Simulation summary

Formula, System, Theory, Remark, Result
amorphous-phase In2O3, "In atom (bonded to 5 O; 2.84 Å from the defect) at interstitial H (charge +1; as a hydroxyl; nearest metals In at 2.7 Å, In at 2.7 Å, In at 2.7 Å, In at 2.8 Å and In at 2.9 Å)", r2SCAN, "such values missed their lab check, which had only other elements; a learned potential made the glass", C_Q(¹¹⁵In) -364 MHz; quadrupolar asymmetry parameter ηQ 0.23
wurtzite-type Al0.67Sc0.33N(0001) capacitor with Ti-terminated TiN(111) electrodes at zero bias, "8 cation planes thick, ordered alloy with zigzag chains of the rarer cation, rock-salt TiN strained to fit the film, abrupt single-domain model, with 2/3 N added for each outermost cation at its top interface", RPBE on r2SCAN+rVV10 geometries, not checked against measurements; the electrode is strained by up to 5.6%; an electrode reconstructed, change in mean electron barrier of both interfaces on polarization reversal (Pup − P_down) -0.56 eV; Eup − E_down per unit area -0.95 J/m2
isolated TiO2(112) slab of 6 cation layers cleaved from bulk anatase (I41/amd), with 1 HF taken up on each face per 29 Å² cell, HSE06 on r2SCAN+rVV10 geometries, not checked against measurements; sensitive to the arrangement of H, "absolute vacuum-level difference between the two surfaces 0.01 eV; ionisation potential shift relative to the clean slab (measured from the bulk valence band maximum, averaged over the two faces) 0.13 eV"
"hydroxylated α-Al2O3(0001), with 15.3 bridging OH per nm²", "band of the umbrella of CH3 bonded to O (mixed with the C-C stretch of CH bonded to two C; one mode per cell) at the reacting site after the step O-H* + Hf(MeCp)2Me(OMe) → O-Hf(MeCp)2(OMe)* + CH4, 1.4 nm² cell", PBEsol, not checked against measurements; the product may have lower forms, IR band intensity per simulation cell (electric field along the surface normal) 0.6 km/mol
2×1-reconstructed Si(001) with all other surface sites terminated by Cl, "reaction AlCl3(g) → AlCl2* + Cl* (dissociative adsorption) at the two atoms of one dimer (bare Si and bare Si), 2.36 nm² cell", RPBE//r2SCAN+rVV10, not checked against measurements, adsorption energy prior to reaction (negative values indicate binding) -0.82 eV; reaction energy ΔE (separated reactants → product) -0.88 eV
the aqueous cleavage of the Si-O bond of Si(OSiH3)F2-OSiH3 (a cluster model of SiO2) by HCl, "3 further explicit waters, etchant at 1 mol/L, its parts already together, a second alternative to the lowest path found, associative path", ωB97M-V/SMD//B3LYP-D4, this method missed its lab check, "effective activation Gibbs energy at 25 °C (maximum rise above the lowest preceding minimum, reactants included) 96.9 kJ/mol"
AlMe2(OiPr) adsorbed on bare Mo(110), "coverage 0.89 per nm², intact", r2SCAN+rVV10, "at best metastable, as a reacted form is lower in r2SCAN+rVV10", largest Δd(C-O) on adsorption 0.046 Å
a 5-atom Mo cluster on Ir(111), "lowest form found, unreacted with the surface", PBEsol, the same calculation in r2SCAN+rVV10 missed its lab check, "per-atom dissociation energy of the supported cluster into isolated adatoms 0.43 eV; excess energy per atom relative to the bulk metal 0.85 eV; cluster binding energy per atom with respect to atoms in vacuum (> 0 if bound) 6.27 eV; E_frag (3 + 2 atoms, fragments adsorbed) 1.04 eV"